Simulation summary

Task: estimate the rev-vdW-DF2 result for SiBr3CH3 adsorbed on Si-terminated HfSi(210) (axes b < c < a) (remark: this method missed its lab check).
Answer: energy of adsorption (negative = exothermic) -0.89 eV and reaction energy of formation from gaseous CH$_{4}$, SiH$_{4}$, HBr and H$_{2}$ -3.14 eV

Q: What does r2SCAN meta-GGA give for O interstitial near the amorphous ZrO$_{2}$/amorphous Al$_{2}$O$_{3}$ interface (1.5 Å into the amorphous Al2O3 from interface 1, bonded to 1 Al + 3 Zr at charge +2, bonded to 3 Al + 1 Zr at charge -2) (remark: one site in one model; one charge is only metastable; the glass itself may hold the carrier; the defect moves or rebonds away from this site; its depth differs with its charge; the same calculation in HSE06 missed its lab check)?
A: The E(+1/0) − E$_{V}$, with E$_{V}$ of amorphous ZrO$_{2}$ is -0.18 eV.

Q: What does PBEsol on HSE06 geometries give for La$_\text{Al}$–C$_\text{Al}$ in sapphire (Al$_{2}$O$_{3}$) (charge +2, spin 1/2, about C1 symmetry, nucleus: La with 11 O at 2.14 to 3.05 Å, part of the defect, 2.14 Å from the atom with the most spin) (remark: the isotropic part lacks core polarization)?
A: The isotropic HFCC for lanthanum-139 is 22.2 MHz and the ¹³⁹La dipolar hyperfine term A$_{dip}$ (A∥ = A$_{iso}$ + 2A_dip) is 82.4 MHz.

Q: What does PBEsol on r²SCAN geometries give for Li diffusing by the vacancy mechanism in ZrSi$_{2}$ in Cmcm, #63 (on Si's site, paired with a vacancy of Si, axes c < a < b) (remark: not checked against measurements; activation energies built on it missed their lab check)?
A: The migration energy along [001] is 1.11 eV, the upper bound on the migration barrier within the (010) plane is 1.18 eV, the upper bound on the 3D migration barrier is 1.81 eV and the energy of the highest solute–vacancy exchange transition state above the lowest-energy solute–vacancy pair is 0.96 eV.

Q: What does HSE06 (partly with r²SCAN force constants) + T-matrix and Boltzmann transport give for the Cr$_\text{Al}$ defect in 2H-AlN (charge -1, 4 unpaired electrons, no free-carrier scattering, 1e20 defects/cm³, averaged over directions) (remark: the same calculation in r2SCAN missed its lab check on dopants that give free carriers; leaves out scattering by the defect's spin or reorientation)?
A: The lattice thermal conductivity at 300 K with defect scattering from the mass difference only is 240 W/(m K).

Task: estimate the PBEsol on HSE06 geometries result for the Al$_\text{Ge}$ defect in hexagonal GeO$_{2}$ (charge +1, spin 1, about C2 symmetry, nucleus: O with 1 Al at 1.84 Å and 1 Ge at 1.86 Å, with the most spin, mean of 2 alike).
Answer: ¹⁷O hyperfine coupling (A$_{xx}$ + A$_{yy}$ + A$_{zz}$)/3 -10.1 MHz, anisotropic part b of the ¹⁷O hyperfine interaction (A∥ = a$_{iso}$ + 2b) -42.1 MHz, oxygen-17 quadrupole coupling constant (QCC) -7.04 MHz and Voronoi spin population of the atom 0.582 electrons

Task: estimate the DD-PBE0 + transition-state theory with r²SCAN prefactors result for H interstitial in 2:3:1 (In:Ga:Zn) amorphous In-Ga-Zn oxide (mean over sites) (remark: a learned potential made the glass; not checked against measurements; in r2SCAN it would probably ionise first at some sites).
Answer: log10(rate/s⁻¹) at T = 100 °C, metal-bound H hopping to another metal by the lowest-barrier path, charge -1 0.8

Q: What does DFT-LDA give for tetragonal P42/nmc HfO$_{2}$ co-doped with Gd on 6.25% of cation sites and F on 3.12% of anion sites (stress-free, one quasi-random Hf30Gd2O62F2 cell) (remark: the same calculation in r2SCAN+rVV10 missed its lab check)?
A: The ΔE vs. Pca2_1 is 57.7 meV per formula unit.

Task: estimate the optB86b-vdW on r²SCAN geometries result for Bi diffusing by the vacancy mechanism in NbB$_{2}$ in P6/mmm, #191 (on Nb's site, paired with a vacancy of Nb) (remark: not checked against measurements).
Answer: solute–vacancy binding energy (positive = attractive) 0.36 eV

Task: estimate the binary-encounter-Bethe (BEB) theory on G0W0 levels//ωB97X-D3(BJ) result for gaseous W(O)H (name: hydridooxotungsten) (remark: not checked against measurements).
Answer: total ionization cross section at an incident electron energy of 10 eV 0.266 Å², total ionization cross section at an incident electron energy of 12 eV 0.784 Å², total ionization cross section at an incident electron energy of 15 eV 1.96 Å², total ionization cross section at an incident electron energy of 20 eV 3.79 Å², total ionization cross section at an incident electron energy of 30 eV 5.93 Å² and total ionization cross section at an incident electron energy of 50 eV 7.44 Å²

Q: What does r²SCAN on HSE06 geometries give for Fe$_\text{Ga}$–Al$_\text{Ga}$ in wurtzite GaN (charge 0, spin 5/2, about C1 symmetry, nucleus: Ga with 4 N at 1.94 to 1.95 Å, 3.18 Å from the atom with the most spin, the lower in isotropic coupling's size of 2 such)?
A: The nuclear quadrupole coupling constant (NQCC) of gallium-69 is 3.65 MHz and the Voronoi spin population of the atom is 0.010 electrons.

Q: What does r2SCAN meta-GGA give for AlAs (space group F-43m) doped with 6.8×10²⁰ cm⁻³ Ge occupying 3.12% of the As sublattice (periodic array of neutral dopants, at the undoped r2SCAN lattice, no spin-orbit coupling) (remark: not checked against measurements)?
A: The cell volume times rms matrix element of the dopant potential between valence states separated by 0.55 Å⁻¹ and lying 0.17 eV from the band edge is 110 eV Å³.

Task: estimate the r²SCAN on r²SCAN+rVV10 geometries result for a C atom (in a molecule with no bond to the surface; bonded to 3 H and C) of intact adsorbed EtCOOH on (101) face of alpha-cristobalite SiO$_{2}$ with 2.4 O-bound trimethylsilyl groups and 2.4 OH groups per square nanometre (coverage 0.61 per nm²) (remark: one of several forms of this termination; at best metastable, as a reacted form is lower).
Answer: net Bader charge of the carbon atom in the ground state 0.05 e, Bader charge of C with the core hole (hole charge included) -1.13 e and Bader electrons gained by the adsorbate upon core-hole creation (overestimates the charge transfer) 0.07

Task: estimate the r²SCAN+rVV10 result for the reaction Hf* + 4 Cl* + 2 Hacnac(g) → Hf vacancy + HfCl2(acnac)2(g) + 2 HCl(g) (acnac = 4-iminopent-2-en-2-olate) at a top Hf atom (originally bonded to 4 O and 3 Cl) on chlorinated monoclinic HfO$_{2}$($\bar{1}$11) surface at a Cl coverage of 9.2 nm⁻² (1.31 nm² cell) (remark: this method missed its lab check on which materials etch; includes the strain of a crowded layer; may include a rearrangement of the surface).
Answer: total reaction energy per atom removed 0.81 eV

Q: What does HSE06 at r²SCAN's lattice give for Si$_\text{Hf}$–P$_\text{Si}$ in zircon-type HfSiO$_{4}$ (charge +1, Cs symmetry, local vibrational mode: the highest of 2) (remark: its lab check passed, but had no case like this; the structure may be metastable in r2SCAN; may lie within the host's longitudinal optical band)?
A: The harmonic wavenumber ν̃ is 1179 1/cm.

Q: What does HSE06 on r²SCAN geometries give for an H atom (neighbours In at 1.75 Å (which has 4 O), In at 2.40 Å (5 O); nearest O at 2.67 and 2.73 Å) at an O vacancy holding one H (charge -1; as H on metal; the missing O was bonded to 4 In; nearest metals In at 2.1 Å, In at 2.1 Å, In at 2.5 Å, In at 2.6 Å and In at 2.8 Å) in amorphous phase of In-Ga-Zn-O with 3:1:1 cation stoichiometry (remark: such values missed their lab check, which had only other elements; a learned potential made the glass; it may ionize in a larger cell; metals trap two of the electrons, and in HSE06 such forms are almost never as stable as charge +1)?
A: The ²H QCC (C_Q) is 0.057 MHz and the quadrupolar asymmetry parameter η$_{Q}$ is 0.21.

Q: What does r2SCAN meta-GGA give for a Ga atom (bonded to 4 O and 1 H; to 5 O without the defect; 1.93 Å from the defect) at an O vacancy with one H 2.9 Å away (charge -1; as H on metal; the missing O was bonded to 3 Ga; the metals nearest to the vacant site are Ga at 1.3 Å, Ga at 1.6 Å, Ga at 2.6 Å, Ga at 3.5 Å and Ga at 3.5 Å) in amorphous-phase Ga$_{2}$O$_{3}$ (remark: such values missed their lab check; a learned potential made the glass; metals trap two of the electrons)?
A: The gallium-71 quadrupolar coupling C_Q is -20.3 MHz and the quadrupolar asymmetry parameter η$_{Q}$ is 0.37.

Task: estimate the DFT (PBEsol) result for polar orthorhombic (Pca21) ZrO2 with Si on 3.12% of the cation sites and Ti on 3.12% of the cation sites (stress-free, one quasi-random Zr30SiTiO64 cell, single domain, axis 1 the long one and 3 along the polarization as counted from fluorite) (remark: not checked against measurements; the polar phase is strongly distorted).
Answer: elastic constant C$_{11}$ 287 GPa, elastic constant C$_{22}$ 380 GPa, elastic constant C$_{33}$ 384 GPa, elastic constant C$_{23}$ 135 GPa, elastic constant C$_{13}$ 109 GPa and elastic constant C$_{12}$ 119 GPa

Task: estimate the rev-vdW-DF2 result for an ordered monolayer of the carboxylic acid C7HF5O2 (R-COOH → RCOO* + ½ H2, R = pentafluorophenyl) on uncoated TiN(100) substrate (3.2 molecules per nm², 2 per cell) (remark: this kind of calculation missed its lab check; such tilts were far too large).
Answer: average inclination of the tails to the substrate normal 41.5 deg

Task: estimate the RPBE result for Al diffusion along the coincidence interface of Cu(111) with Al-terminated wurtzite AlN(0001) (matched at 13:9 surface cells, rotated by 13.9°, AlN strained by -2.2% and -2.2%) (remark: the same calculation in r2SCAN missed its lab check; an idealized interface).
Answer: relative energy of substitutional Al, referenced to the most stable Al state there 0.00 eV and energy of the Al–vacancy pair on the Cu lattice sites above the Al ground-state configuration there 0.97 eV

Q: What does PBE0-D3(BJ)//ωB97X-D3(BJ) give for the reactant complex of the gas-phase insertion WCl5 + SiHCl → W(SiHCl2)Cl4 (doublet) (remark: not checked against measurements; strong spin-orbit coupling is left out)?
A: The enthalpy relative to the separated reactants at 298 K is -122.9 kJ mol⁻¹.

Task: estimate the r²SCAN+rVV10 result for the band of the wag of NH2 bonded to Hf and Si (one mode per cell) at the reacting site after the step N-Hf(NH2)(NEtMe)2* + NH3 → N-Hf(NH2)2(NEtMe)* + HNEtMe (earlier: Hf(NEtMe)4 binds at N-H and loses NEtMe as HNEtMe, then NH3 replaces the grafted group's NEtMe with NH2, releasing HNEtMe) on β-Si3N4(0001) with 6.0 NH2 and 6.0 NH per nm² (1.5 nm² cell) (remark: such values missed their lab check in r2SCAN+rVV10; the product may have lower forms).
Answer: band position (harmonic approximation) 816 1/cm

Q: What does r²SCAN+rVV10 give for a freestanding ZrO$_{2}$ membrane with (101) faces and 6 cation layers, derived from the tetragonal P42/nmc polymorph (indexed on a 3.6 × 3.6 × 5.2 Å cell, with 2 H2O taken up on each face, doped with 2 La for Zr and 1 O vacancy per 45 Å² cell, dopants in the outermost cation layer) (remark: not checked against measurements; includes a lasting rearrangement of the host; sensitive to the arrangement of H)?
A: The E$_{vac}$ offset change vs. undoped film (dopant-side face − far face) is -0.59 eV.

Q: What does binary-encounter-Bethe (BEB) theory on Hartree-Fock orbitals with an ωB97M-V threshold give for gaseous AlMe2(CH2SiMe3) (name: dimethyl(trimethylsilylmethyl)aluminium) (remark: this method missed its lab check)?
A: The maximum total EI cross section is 23.6 Å².